Simulation summary

1. Mo_W at the (114)[1-10] symmetric tilt grain boundary in C11b WSi2, solute at the W site with the most free volume, 1 atom per 0.82 nm²: r2SCAN (remark: not checked against measurements) solute binding energy relative to a substitutional site in bulk WSi2, negative if bound -0.05 eV
2. tetragonal WSi2(110) ∥ 3C-SiC(111) (Si-terminated) coincidence interface with Cu on an Si site, one solute atom per 0.71 nm², with SiC strained -1.7% and -2.5% to fit a 4:9 surface-cell match at 0.2° rotation: r2SCAN (remark: not checked against measurements; an idealized interface, with no sites tried inside the SiC) solute binding energy at the most stable site relative to a substitutional site in bulk WSi2, negative if bound 0.14 eV
3. Ru substituting for W at the tetragonal WSi2(110)/Ti-terminated TiN(111) coincidence interface, one solute atom per 0.71 nm², with TiN strained 1.2% and 0.4% to fit a 4:9 surface-cell match at 0.2° rotation: PBEsol (remark: not checked against measurements; an idealized interface, with no sites tried inside the TiN) solute binding energy at the most stable site relative to a substitutional site in bulk WSi2, negative if bound -1.21 eV